DFT results

Formula & Symmetry & Case & Functional & Remark & Result \\
\hline
ordered AlP$_{0.75}$As$_{0.25}$ & P-4m2, No. 115 & +2.25% isotropic strain within the (001) plane & PBE & - & strain normal to the (001) plane -2.242 % \\
Cd2SSe & P3m1 & -4.5% biaxial strain in the (0001) plane & LDA & without LO-TO splitting & highest zone-center phonon 295 cm⁻¹ \\